Calculated properties

rhombohedral InGaO3 (space group R3c) by PBEsol -> electron band mass 0.16 m0
(010)-oriented orthorhombic ordered Sn0.5Ge0.5O2 surface (space group Cmmm), 13.1 Å slab by HSE06@PBE -> IP 8.79 eV
rhombohedral ordered In0.5Al0.5P0.5As0.5 (space group R3m), S on the P site (S_P) (next to 1 Al and 3 In), 1 out of 8 by PBEsol -> cell parameter a 4.090 Å, c 40.07 Å, doped-site bond distance d_avg, averaged over the 4 nearest neighbours 2.561 Å, change in average atomic volume 0.409 %
orthorhombic NaH2AlCO5 (space group Imma), N on the O site (N_O) (site 2 of 3), 1 out of 20 by PBE -> total spin magnetic moment of the cell 1 μB, largest single-site spin moment (m_max) 0.703 μB
Si2CGe (space group P-4m2), (100) surface, 12.2 Å film by optB88-vdW -> calculated VBM–CBM gap 0.00 eV
(111)-oriented germanium surface, 19.7 Å layer with hydrogen surface passivation by r2SCAN -> electron affinity χ 3.90 eV
rhombohedral ordered GaP0.5Sb0.5 (space group R3m) by SevenNet-0 (machine-learned potential) -> cell volume per atom 24.9 Å^3/atom
(100)-oriented orthorhombic In2GaP2As surface (space group Imm2), 8.3 Å slab by HSE06@PBE -> IP 5.57 eV